Calculated properties

Q: What does SevenNet-l3i5+D3(BJ) (machine-learned potential) give for ordered Mg0.4Cd0.6S in Imm2 (ε_biax = +1% in the (100) plane)?
A: The ΔE vs. the undeformed cell is 1.163 meV per atom and the direction-averaged in-plane stress σip (positive for tension) is 0.784 GPa.

Q: What does DFT (r2SCAN) give for CsAuF6 in R-3 (ε_biax = -3% in the (10-10) plane)?
A: The ΔE vs. the undeformed cell is 3.779 meV per atom and the direction-averaged in-plane stress σip (positive for tension) is -1.204 GPa.

Q: What does SOGGA give for Al3P2Sb in I-4m2 (ε_biax = +1% in the (001) plane)?
A: The ΔE vs. the undeformed cell is 1.418 meV per atom and the direction-averaged in-plane stress σip (positive for tension) is 1.006 GPa.

Task: estimate the DFT (r2SCAN) result for HfZrGe2O8 in I-4m2 (+1.6% biaxial strain in the (100) plane, other dimensions held).
Answer: ΔE vs. the undeformed cell 10.09 meV per atom and direction-averaged in-plane stress σip (positive for tension) 8.308 GPa

Q: What does SevenNet-l3i5+D3(BJ) (machine-learned potential) give for Y2LuAlO6 in R-3 (+1% biaxial strain in the (10-10) plane)?
A: The ΔE vs. the undeformed cell is 1.972 meV per atom and the direction-averaged in-plane stress σip (positive for tension) is 2.593 GPa.

Task: estimate the DFT (r2SCAN) result for Sc2AlGaN4 in C2/m (ε_biax = +2.4% in the (001) plane).
Answer: ΔE vs. the undeformed cell 12.52 meV per atom and direction-averaged in-plane stress σip (positive for tension) 7.702 GPa

Q: What does MACE-MPA-0+D3(BJ) (machine-learned potential) give for Zn5SSe4 in R3m (-1.2% biaxial strain in the (11-20) plane)?
A: The ΔE vs. the undeformed cell is 2.429 meV per atom and the direction-averaged in-plane stress σip (positive for tension) is -1.469 GPa.

Task: estimate the PET-OMat-S (machine-learned potential) result for ScNbMoGa in P4mm (under biaxial strain of +1% in the (110) plane, other dimensions fixed).
Answer: ΔE vs. the undeformed cell 2.912 meV per atom and direction-averaged in-plane stress σip (positive for tension) 2.539 GPa

Task: estimate the GFN1-xTB (tight binding) result for ordered Si0.5Ge0.25Sn0.25 in Cm (-0.5% [010] uniaxial strain).
Answer: ΔE vs. the undeformed cell 0.123 meV per atom and stress along the uniaxial loading direction (positive for tension) -0.333 GPa

Task: estimate the PET-MAD-S 1.6 (machine-learned potential) result for In5PAs2Sb2 in Imm2 (+2.4% shear, axes [100] and [001]).
Answer: ΔE vs. the undeformed cell 1.762 meV per atom and shearing stress 0.767 GPa

Task: estimate the MACE-MPA-0+D3(BJ) (machine-learned potential) result for MoN2 in P-6m2 (ε_biax = +0.75% in the (0001) plane).
Answer: ΔE vs. the undeformed cell 1.467 meV per atom and direction-averaged in-plane stress σip (positive for tension) 3.250 GPa

Task: estimate the rVV10 result for Mg2Al2S3Te2 in P-3m1 (-2.4% biaxial strain in the (0001) plane).
Answer: ΔE vs. the undeformed cell 10.10 meV per atom and direction-averaged in-plane stress σip (positive for tension) -2.841 GPa

Task: estimate the DFT (PBEsol) result for zinc-blende CdTe in F-43m (+4.5% [110] uniaxial strain).
Answer: ΔE vs. the undeformed cell 8.114 meV per atom and stress along the uniaxial loading direction (positive for tension) 1.687 GPa

Q: What does r²SCAN+SOC give for Cd6Zn2SSe7 in P3m1 (+4.5% biaxial strain in the (0001) plane)?
A: The ΔE vs. the undeformed cell is 28.31 meV per atom and the direction-averaged in-plane stress σip (positive for tension) is 3.579 GPa.

Q: What does SevenNet-0+D3(BJ) (machine-learned potential) give for Cs2YbCl4 in I4/mmm (ε_biax = -0.75% in the (001) plane)?
A: The ΔE vs. the undeformed cell is 0.639 meV per atom and the direction-averaged in-plane stress σip (positive for tension) is -0.395 GPa.

Task: estimate the DFT (PBEsol) result for Ge3SeTe2 in P3m1 (+1.2% biaxial strain in the (0001) plane).
Answer: ΔE vs. the undeformed cell 2.282 meV per atom and direction-averaged in-plane stress σip (positive for tension) 1.218 GPa

Q: What does LAK give for Al3NPAs in Imm2 (uniaxial ε_[010] = +1%, ε⊥ = 0)?
A: The ΔE vs. the undeformed cell is 1.029 meV per atom and the stress along the uniaxial loading direction (positive for tension) is 1.994 GPa.

Task: estimate the rev-vdW-DF2 result for Na3Ag2AuF6 in C2/m (ε_biax = -1.6% in the (001) plane).
Answer: ΔE vs. the undeformed cell 1.759 meV per atom and direction-averaged in-plane stress σip (positive for tension) -0.858 GPa

Q: What does DFT (r2SCAN) give for ZnMoO4 in P2/c (-1.5% [001] uniaxial strain)?
A: The ΔE vs. the undeformed cell is 1.533 meV per atom and the stress along the uniaxial loading direction (positive for tension) is -2.994 GPa.

Task: estimate the DFT (PBEsol) result for ordered ZnS0.5Te0.5 in R3m (+5.4% shear, axes [0001] and [1-100]).
Answer: ΔE vs. the undeformed cell 5.167 meV per atom and shearing stress 1.323 GPa

Task: estimate the rVV10 result for As2Se3 in C2/m (-0.5% [010] uniaxial strain).
Answer: ΔE vs. the undeformed cell 0.153 meV per atom and stress along the uniaxial loading direction (positive for tension) -0.394 GPa

Task: estimate the PET-OMat-S (machine-learned potential) result for Mg2SiO4 in P-3m1 (+2.4% [11-20] uniaxial strain).
Answer: ΔE vs. the undeformed cell 2.082 meV per atom and stress along the uniaxial loading direction (positive for tension) 2.594 GPa

Q: What does SevenNet-0 (machine-learned potential) give for CuPtF6 in R-3 (+1% [0001] uniaxial strain)?
A: The ΔE vs. the undeformed cell is 0.145 meV per atom and the stress along the uniaxial loading direction (positive for tension) is 0.360 GPa.

Q: What does optB88-vdW give for H3SBr in R3m (+3% uniaxial strain along [1-100], other dimensions held)?
A: The ΔE vs. the undeformed cell is 1.740 meV per atom and the stress along the uniaxial loading direction (positive for tension) is 1.149 GPa.